Computed values

orthorhombic PbBr₂
functional: r2SCAN+rVV10
vibrational Helmholtz free energy at 50 K: 13 meV atom⁻¹
vibrational Helmholtz free energy at 100 K: 3 meV atom⁻¹
vibrational Helmholtz free energy at 200 K: -33 meV atom⁻¹
vibrational Helmholtz free energy at 298 K: -81 meV atom⁻¹
vibrational Helmholtz free energy at 600 K: -273 meV atom⁻¹
vibrational Helmholtz free energy at 1000 K: -587 meV atom⁻¹

BaTiSi3O9 (P-6c2)
functional: r²SCAN
vibrational Helmholtz free energy at 50 K: 89 meV atom⁻¹
vibrational Helmholtz free energy at 100 K: 88 meV atom⁻¹
vibrational Helmholtz free energy at 200 K: 80 meV atom⁻¹
vibrational Helmholtz free energy at 298 K: 66 meV atom⁻¹
vibrational Helmholtz free energy at 600 K: -8 meV atom⁻¹
vibrational Helmholtz free energy at 1000 K: -159 meV atom⁻¹

chalcopyrite AgInS₂ (I4̄2d)
functional: r²SCAN
vibrational Helmholtz free energy at 50 K: 30 meV atom⁻¹
vibrational Helmholtz free energy at 100 K: 24 meV atom⁻¹
vibrational Helmholtz free energy at 200 K: 0.0 meV atom⁻¹
vibrational Helmholtz free energy at 298 K: -34 meV atom⁻¹
vibrational Helmholtz free energy at 600 K: -182 meV atom⁻¹
vibrational Helmholtz free energy at 1000 K: -437 meV atom⁻¹

Ca₅MnP₄ (Cm)
functional: r²SCAN
vibrational Helmholtz free energy at 50 K: 35 meV atom⁻¹
vibrational Helmholtz free energy at 100 K: 32 meV atom⁻¹
vibrational Helmholtz free energy at 200 K: 16 meV atom⁻¹
vibrational Helmholtz free energy at 298 K: -11 meV atom⁻¹
vibrational Helmholtz free energy at 600 K: -135 meV atom⁻¹
vibrational Helmholtz free energy at 1000 K: -359 meV atom⁻¹